r²SCAN run on orthorhombic Tl6SiGeF14 in Cmmm, #65, (100)-plane biaxial strain: -1.2% finished: lattice parameter a = 11.29 Å, b lattice parameter = 11.04 Å, c-axis length = 5.835 Å, theoretical density = 7.277 g cm⁻³, average nearest-neighbor distance ⟨d_NN⟩ = 2.133 Å, shortest bond length from Si to its first coordination sphere = 1.696 Å